{"formula": "N2H4 adsorbed on Ru(0001)", "xc": "optB88-vdW//rev-vdW-DF2", "remark": "the same calculation in rev-vdW-DF2 missed its lab check on binding energies", "Gibbs adsorption energy within the harmonic approximation at 200 °C and 10 Pa [eV]": -0.39, "Gibbs adsorption energy within the harmonic approximation at 300 °C and 10 Pa [eV]": -0.13, "Gibbs adsorption energy within the harmonic approximation at 400 °C and 10 Pa [eV]": 0.12}
{"formula": "Al(C2H5)F2 adsorbed on the Al/Ni termination of NiAl(110)", "xc": "r²SCAN+rVV10//rev-vdW-DF2", "remark": "the same calculation in rev-vdW-DF2 missed its lab check on binding energies", "Gibbs adsorption energy within the harmonic approximation at 200 °C and 10 Pa [eV]": -0.75, "Gibbs adsorption energy within the harmonic approximation at 300 °C and 10 Pa [eV]": -0.47, "Gibbs adsorption energy within the harmonic approximation at 400 °C and 10 Pa [eV]": -0.19}
{"formula": "HMe-amd adsorbed on Ni/Si-terminated NiSi(111)", "case": "HMe-amd: N,N'-dimethylacetamidine", "xc": "RPBE//rev-vdW-DF2", "remark": "the same calculation in rev-vdW-DF2 missed its lab check on binding energies", "Gibbs adsorption energy within the harmonic approximation at 200 °C and 10 Pa [eV]": 0.62, "Gibbs adsorption energy within the harmonic approximation at 300 °C and 10 Pa [eV]": 0.94, "Gibbs adsorption energy within the harmonic approximation at 400 °C and 10 Pa [eV]": 1.26}
{"formula": "adsorbed SiF2 on Si-terminated Mo5Si3(110)", "xc": "rev-vdW-DF2", "remark": "this method missed its lab check on binding energies", "Gibbs adsorption energy within the harmonic approximation at 200 °C and 10 Pa [eV]": -0.94, "Gibbs adsorption energy within the harmonic approximation at 300 °C and 10 Pa [eV]": -0.68, "Gibbs adsorption energy within the harmonic approximation at 400 °C and 10 Pa [eV]": -0.44}
{"formula": "RhCl(PF3)2 adsorbed on the Al/Rh termination of RhAl(110)", "xc": "r²SCAN+rVV10//rev-vdW-DF2", "remark": "the same calculation in rev-vdW-DF2 missed its lab check on binding energies; some starts fell apart, so it may be short-lived", "Gibbs adsorption energy within the harmonic approximation at 200 °C and 10 Pa [eV]": -1.96, "Gibbs adsorption energy within the harmonic approximation at 300 °C and 10 Pa [eV]": -1.69, "Gibbs adsorption energy within the harmonic approximation at 400 °C and 10 Pa [eV]": -1.41}
{"formula": "CH3F adsorbate on the silicon-terminated (112) face of tetragonal-phase WSi2", "xc": "optB88-vdW//rev-vdW-DF2", "remark": "the same calculation in rev-vdW-DF2 missed its lab check on binding energies", "Gibbs adsorption energy within the harmonic approximation at 200 °C and 10 Pa [eV]": 0.70, "Gibbs adsorption energy within the harmonic approximation at 300 °C and 10 Pa [eV]": 0.89, "Gibbs adsorption energy within the harmonic approximation at 400 °C and 10 Pa [eV]": 1.07}
{"formula": "Al(N(CH3)2)2I* on Al-terminated Al3Ta(110)", "xc": "r²SCAN+rVV10//rev-vdW-DF2", "remark": "the same calculation in rev-vdW-DF2 missed its lab check on binding energies", "Gibbs adsorption energy within the harmonic approximation at 200 °C and 10 Pa [eV]": -1.78, "Gibbs adsorption energy within the harmonic approximation at 300 °C and 10 Pa [eV]": -1.45, "Gibbs adsorption energy within the harmonic approximation at 400 °C and 10 Pa [eV]": -1.13}
{"formula": "SiBr4 adsorbed on Si-terminated C54-TiSi2(111)", "xc": "rev-vdW-DF2", "remark": "this method missed its lab check on binding energies", "Gibbs adsorption energy within the harmonic approximation at 200 °C and 10 Pa [eV]": 0.80, "Gibbs adsorption energy within the harmonic approximation at 300 °C and 10 Pa [eV]": 1.05, "Gibbs adsorption energy within the harmonic approximation at 400 °C and 10 Pa [eV]": 1.30}
{"formula": "EtCpH adsorbed on Al-terminated RuAl(100)", "case": "EtCpH: 1-ethylcyclopentadiene", "xc": "optB88-vdW//rev-vdW-DF2", "remark": "the same calculation in rev-vdW-DF2 missed its lab check on binding energies", "Gibbs adsorption energy within the harmonic approximation at 200 °C and 10 Pa [eV]": -0.17, "Gibbs adsorption energy within the harmonic approximation at 300 °C and 10 Pa [eV]": 0.12, "Gibbs adsorption energy within the harmonic approximation at 400 °C and 10 Pa [eV]": 0.41}
{"formula": "CH3OH/ScSi(010) (Sc/Si-terminated, axis convention c < a < b)", "xc": "rev-vdW-DF2", "remark": "this method missed its lab check on binding energies; the program warned about an electronic state", "Gibbs adsorption energy within the harmonic approximation at 200 °C and 10 Pa [eV]": 0.21, "Gibbs adsorption energy within the harmonic approximation at 300 °C and 10 Pa [eV]": 0.43, "Gibbs adsorption energy within the harmonic approximation at 400 °C and 10 Pa [eV]": 0.66}
{"formula": "adsorbed NbBr3 on Si-terminated NbSi2(10-12)", "xc": "RPBE//rev-vdW-DF2", "remark": "the same calculation in rev-vdW-DF2 missed its lab check on binding energies; the surface itself rearranges", "Gibbs adsorption energy within the harmonic approximation at 200 °C and 10 Pa [eV]": -1.58, "Gibbs adsorption energy within the harmonic approximation at 300 °C and 10 Pa [eV]": -1.27, "Gibbs adsorption energy within the harmonic approximation at 400 °C and 10 Pa [eV]": -0.97}
{"formula": "CH3CCH adsorbate on the silicon-terminated (112) face of tetragonal-phase MoSi2", "xc": "RPBE//rev-vdW-DF2", "remark": "the same calculation in rev-vdW-DF2 missed its lab check on binding energies", "Gibbs adsorption energy within the harmonic approximation at 200 °C and 10 Pa [eV]": 0.11, "Gibbs adsorption energy within the harmonic approximation at 300 °C and 10 Pa [eV]": 0.38, "Gibbs adsorption energy within the harmonic approximation at 400 °C and 10 Pa [eV]": 0.66}
{"formula": "MoO2I2_ads on molybdenum (321)", "xc": "r²SCAN+rVV10//rev-vdW-DF2", "remark": "the same calculation in rev-vdW-DF2 missed its lab check on binding energies", "Gibbs adsorption energy within the harmonic approximation at 200 °C and 10 Pa [eV]": -6.38, "Gibbs adsorption energy within the harmonic approximation at 300 °C and 10 Pa [eV]": -6.09, "Gibbs adsorption energy within the harmonic approximation at 400 °C and 10 Pa [eV]": -5.80}
{"formula": "SiH3I adsorbed on Ni-terminated δ-Ni2Si(100) (axes b < a < c)", "xc": "optB88-vdW//rev-vdW-DF2", "remark": "the same calculation in rev-vdW-DF2 missed its lab check on binding energies", "Gibbs adsorption energy within the harmonic approximation at 200 °C and 10 Pa [eV]": -0.88, "Gibbs adsorption energy within the harmonic approximation at 300 °C and 10 Pa [eV]": -0.62, "Gibbs adsorption energy within the harmonic approximation at 400 °C and 10 Pa [eV]": -0.36}
{"formula": "SiH3I adspecies on the Si-terminated (011) surface of PtSi (cell axes b < a < c)", "xc": "rev-vdW-DF2", "remark": "this method missed its lab check on binding energies", "Gibbs adsorption energy within the harmonic approximation at 200 °C and 10 Pa [eV]": 0.67, "Gibbs adsorption energy within the harmonic approximation at 300 °C and 10 Pa [eV]": 0.90, "Gibbs adsorption energy within the harmonic approximation at 400 °C and 10 Pa [eV]": 1.12}
{"formula": "CH3F_ads on iridium (211)", "xc": "optB88-vdW//rev-vdW-DF2", "remark": "the same calculation in rev-vdW-DF2 missed its lab check on binding energies", "Gibbs adsorption energy within the harmonic approximation at 200 °C and 10 Pa [eV]": 0.64, "Gibbs adsorption energy within the harmonic approximation at 300 °C and 10 Pa [eV]": 0.84, "Gibbs adsorption energy within the harmonic approximation at 400 °C and 10 Pa [eV]": 1.04}
{"formula": "1,3-cyclohexadiene adsorbed on Rh(111)", "case": "chd: 1,3-cyclohexadiene", "xc": "rev-vdW-DF2", "remark": "this method missed its lab check on binding energies", "Gibbs adsorption energy within the harmonic approximation at 200 °C and 10 Pa [eV]": -1.04, "Gibbs adsorption energy within the harmonic approximation at 300 °C and 10 Pa [eV]": -0.76, "Gibbs adsorption energy within the harmonic approximation at 400 °C and 10 Pa [eV]": -0.47}
{"formula": "adsorbed SiCl3N(CH3)2 on Si-terminated CoSi2(111)", "xc": "rev-vdW-DF2", "remark": "this method missed its lab check on binding energies", "Gibbs adsorption energy within the harmonic approximation at 200 °C and 10 Pa [eV]": 0.72, "Gibbs adsorption energy within the harmonic approximation at 300 °C and 10 Pa [eV]": 1.00, "Gibbs adsorption energy within the harmonic approximation at 400 °C and 10 Pa [eV]": 1.26}
{"formula": "HN(CH3)2 adsorbed on the Al/Ir termination of IrAl(110)", "xc": "RPBE//rev-vdW-DF2", "remark": "the same calculation in rev-vdW-DF2 missed its lab check on binding energies", "Gibbs adsorption energy within the harmonic approximation at 200 °C and 10 Pa [eV]": 0.83, "Gibbs adsorption energy within the harmonic approximation at 300 °C and 10 Pa [eV]": 1.08, "Gibbs adsorption energy within the harmonic approximation at 400 °C and 10 Pa [eV]": 1.33}
{"formula": "SiH2I2 adsorbate on the Si termination of TiSi(210) (axis convention b < c < a)", "xc": "r²SCAN+rVV10//rev-vdW-DF2", "remark": "the same calculation in rev-vdW-DF2 missed its lab check on binding energies; some starts fell apart, so it may be short-lived", "Gibbs adsorption energy within the harmonic approximation at 200 °C and 10 Pa [eV]": -0.73, "Gibbs adsorption energy within the harmonic approximation at 300 °C and 10 Pa [eV]": -0.47, "Gibbs adsorption energy within the harmonic approximation at 400 °C and 10 Pa [eV]": -0.20}
{"formula": "atomic F adsorbed on Si-terminated MnP-type RhSi(011) (axes b < a < c)", "xc": "rev-vdW-DF2", "remark": "this method missed its lab check on binding energies", "Gibbs adsorption energy within the harmonic approximation at 200 °C and 10 Pa [eV]": -4.47, "Gibbs adsorption energy within the harmonic approximation at 300 °C and 10 Pa [eV]": -4.26, "Gibbs adsorption energy within the harmonic approximation at 400 °C and 10 Pa [eV]": -4.05}
{"formula": "SiCl3CH3 adsorbed on Si-terminated TaSi2(10-12)", "xc": "r²SCAN+rVV10//rev-vdW-DF2", "remark": "the same calculation in rev-vdW-DF2 missed its lab check on binding energies", "Gibbs adsorption energy within the harmonic approximation at 200 °C and 10 Pa [eV]": 0.78, "Gibbs adsorption energy within the harmonic approximation at 300 °C and 10 Pa [eV]": 1.01, "Gibbs adsorption energy within the harmonic approximation at 400 °C and 10 Pa [eV]": 1.25}
{"formula": "adsorbed CH3F on Si-terminated NiSi2(111)", "xc": "optB88-vdW//rev-vdW-DF2", "remark": "the same calculation in rev-vdW-DF2 missed its lab check on binding energies", "Gibbs adsorption energy within the harmonic approximation at 200 °C and 10 Pa [eV]": 0.74, "Gibbs adsorption energy within the harmonic approximation at 300 °C and 10 Pa [eV]": 0.92, "Gibbs adsorption energy within the harmonic approximation at 400 °C and 10 Pa [eV]": 1.10}
{"formula": "Ru(chd)(CO)3 adsorbed on Ru/Si-terminated CsCl-type RuSi(110)", "case": "chd: 1,3-cyclohexadiene", "xc": "r²SCAN+rVV10//rev-vdW-DF2", "remark": "the same calculation in rev-vdW-DF2 missed its lab check on binding energies", "Gibbs adsorption energy within the harmonic approximation at 200 °C and 10 Pa [eV]": 0.58, "Gibbs adsorption energy within the harmonic approximation at 300 °C and 10 Pa [eV]": 0.85, "Gibbs adsorption energy within the harmonic approximation at 400 °C and 10 Pa [eV]": 1.13}